## rock-salt ScAs (space group No. 225)
r2SCAN meta-GGA results
modulus of rigidity (G): 61 GPa
E: 150 GPa

## HfTiReAu (space group No. 129)
r2SCAN meta-GGA results
modulus of rigidity (G): 56 GPa
E: 151 GPa

## ThVO4 (space group No. 141)
r2SCAN meta-GGA results
modulus of rigidity (G): 41 GPa
E: 113 GPa

## Fe3OsO7 (space group No. 2)
r2SCAN+U results
modulus of rigidity (G): 85 GPa
E: 223 GPa

## Mn4WN5 (space group No. 82)
r2SCAN meta-GGA results
modulus of rigidity (G): 46 GPa
E: 123 GPa

## Cu2NiV2O8 (space group No. 12)
r2SCAN+U results
modulus of rigidity (G): 50 GPa
E: 130 GPa

## V4Pd21 (space group I4/m)
r2SCAN meta-GGA results
modulus of rigidity (G): 68 GPa
E: 182 GPa

## BaLaFeMoO6 (space group No. 11)
r2SCAN+U results
modulus of rigidity (G): 52 GPa
E: 142 GPa

## Ge3Sb4 (space group No. 215)
r2SCAN+D4 results
modulus of rigidity (G): 22 GPa
E: 56 GPa

## Mg3B6C8 (space group No. 15)
r2SCAN meta-GGA results
modulus of rigidity (G): 113 GPa
E: 272 GPa

## CsTlFeCrVO5(PO4) (space group No. 12)
r2SCAN+U results
modulus of rigidity (G): 23 GPa
E: 57 GPa

## InSn3Sb (space group No. 12)
r2SCAN+rVV10 results
modulus of rigidity (G): 23 GPa
E: 58 GPa

## MgScZrN3 (space group No. 12)
r2SCAN meta-GGA results
modulus of rigidity (G): 147 GPa
E: 355 GPa

## Sr3MnO4 (space group Pmn21)
r2SCAN meta-GGA results
modulus of rigidity (G): 50 GPa
E: 128 GPa

## Zr2B2N (space group No. 166)
r2SCAN meta-GGA results
modulus of rigidity (G): 199.3 GPa
E: 472 GPa

## PbMn2F6 (space group Pmn21)
r2SCAN+U results
modulus of rigidity (G): 16 GPa
E: 44 GPa

## Mg4CdS5 (space group No. 119)
r2SCAN meta-GGA results
modulus of rigidity (G): 20 GPa
E: 54 GPa

## ScAlO3 (space group No. 63)
r2SCAN meta-GGA results
modulus of rigidity (G): 137 GPa
E: 344 GPa
measured: ScAlO3 (perovskite, Pnma): shear modulus = 140 GPa (isotropic aggregate)

## CaCu5O6 (space group No. 131)
r2SCAN+U results
modulus of rigidity (G): 38 GPa
E: 107 GPa

## CuBe4O5 (space group No. 131)
r2SCAN+U results
modulus of rigidity (G): 101 GPa
E: 261 GPa

## LaIBr (space group No. 160)
r2SCAN+D4 results
modulus of rigidity (G): 10 GPa
E: 24 GPa

## Hg15Ni13O28 (space group P-3)
r2SCAN meta-GGA results
modulus of rigidity (G): 26 GPa
E: 73 GPa

## Na2FeIrO6 (space group No. 146)
r2SCAN+U results
modulus of rigidity (G): 33 GPa
E: 88 GPa

## CaNiPd6 (space group No. 225)
r2SCAN meta-GGA results
modulus of rigidity (G): 44 GPa
E: 119 GPa

## La15Ge9O (space group P63mc)
r2SCAN meta-GGA results
modulus of rigidity (G): 28.8 GPa
E: 73 GPa

## B29P (space group P1), no spin
r2SCAN meta-GGA results
modulus of rigidity (G): 199 GPa
E: 447 GPa

## CoPd6PtSi4 (space group No. 189)
r2SCAN meta-GGA results
modulus of rigidity (G): 52 GPa
E: 143 GPa

## BaCdSe2 (space group No. 62)
r2SCAN+rVV10 results
modulus of rigidity (G): 21 GPa
E: 53 GPa

## Rb3Ba5Ni4Ir4O24 (space group No. 187)
r2SCAN meta-GGA results
modulus of rigidity (G): 41 GPa
E: 109 GPa

## Ti4VO5 (space group No. 12)
r2SCAN meta-GGA results
modulus of rigidity (G): 116 GPa
E: 291 GPa